According to LAK, D022-TiGa₃ (+0.8% (100) biaxial strain) has a near-Fermi-level density of states (DOS, window half-width ≈ 0.2 eV) of 0.311 states/eV per atom and an average vF of 6.371 10⁵ m/s.
At the DFT-PBE level, Sc₃Al₂N₅ [R3̄m] shows a unit cell dimension a of 3.080 Å, a lattice parameter c of 37.66 Å, a crystallographic density Dx of 4.168 g/cc, an avg. NN distance rNN of 2.164 Å, a shortest Sc–neighbor distance in the first coordination shell of 2.218 Å and a distance from Sc to its farthest first-shell neighbor of 2.220 Å.